{"formula": "vacancy of Mo beside O on S's site in free-standing monolayer 2H-MoS2", "xc": "r2SCAN+rVV10", "remark": "not checked against measurements", "E_bind (positive means attraction) for neutral defects [eV]": 0.36}